First-principles data

HSE06 on r2SCAN geometries predicts that an O atom (bonded to 3 In and 1 Ga; 3.51 Å from the defect) at an O vacancy with one H 4.4 Å away (charge +1; as H on metal; the missing O was bonded to 1 In and 2 Ga; the metals nearest to the vacant site are Ga at 2.1 Å, Ga at 2.5 Å, In at 2.7 Å, In at 3.1 Å and Ga at 3.2 Å) in a-InGaO (In:Ga = 2:1) (remark: such values missed their lab check; a learned potential made the glass) has a ¹⁷O C_Q of 3.40 MHz.
r²SCAN gives an O atom (bonded to 4 In at 2.12 to 2.28 Å) (the lower in coupling of 2 such) in In2O3 (amorphous) (defect-free quenched configuration #7) (remark: such values missed their lab check; a learned potential made the glass) a ¹⁷O C_Q of 1.55 MHz and a η_Q of 0.67.
r²SCAN gives an O atom (bonded to 1 In and 2 Ga; 3.92 Å from the defect) at an O vacancy holding one H (charge -1; as H on metal; the missing O was bonded to 1 In and 2 Ga; nearest metals In at 1.8 Å, Ga at 2.0 Å, Ga at 2.2 Å, Ga at 3.3 Å and Ga at 3.5 Å) in a-InGaO (In:Ga = 1:5) (remark: such values missed their lab check; a learned potential made the glass; metals trap two of the electrons, and in HSE06 such forms are almost never as stable as charge +1) a ¹⁷O C_Q of 4.98 MHz and a η_Q of 0.61.
HSE06 on r2SCAN geometries predicts that an O atom (bonded to 3 In at 2.06 to 2.23 Å) in amorphous mixed oxide of indium, gallium and zinc in the atomic proportions 3:2:1 (defect-free quenched configuration #8) (remark: such values missed their lab check; a learned potential made the glass) has a ¹⁷O C_Q of 6.15 MHz.
r²SCAN predicts that an O atom (bonded to 2 In and 2 Zn at 1.94 to 2.24 Å) in a-InZnO (In:Zn = 1:2) (defect-free quenched configuration #5) (remark: such values missed their lab check; a learned potential made the glass) has a ¹⁷O C_Q of 1.78 MHz and a η_Q of 0.67.
r²SCAN predicts that an O atom (bonded to 3 In and 1 Zn at 1.98 to 2.35 Å) in amorphous In-Zn oxide (In:Zn = 2:1) (defect-free, quenched sample 5) (remark: such values missed their lab check; a learned potential made the glass) has a ¹⁷O C_Q of 2.06 MHz and a η_Q of 0.57.
r²SCAN gives an O atom (bonded to 4 Zn; 3.37 Å from the defect) at an O vacancy (charge +2; the missing O was bonded to 4 Zn; nearest metals Zn at 2.1 Å, Zn at 2.4 Å, Zn at 2.5 Å, Zn at 2.5 Å and Zn at 3.0 Å) in amorphous Ga-Zn oxide (Ga:Zn = 1:5) (remark: such values missed their lab check; a learned potential made the glass) a ¹⁷O C_Q of 1.49 MHz and a η_Q of 0.14.
HSE06 on r2SCAN geometries predicts that an O atom (bonded to 1 Ga and 3 Zn; to 1 Ga and 2 Zn without the defect; 2.49 Å from the defect) at interstitial H (charge -1; as H on metal; nearest metals Zn at 1.7 Å, Ga at 1.7 Å, Ga at 2.7 Å, Zn at 2.8 Å and Zn at 3.1 Å) in a-GaZnO (Ga:Zn = 1:2) (remark: such values missed their lab check; a learned potential made the glass; usually not the lowest form at this charge) has a ¹⁷O C_Q of 2.94 MHz.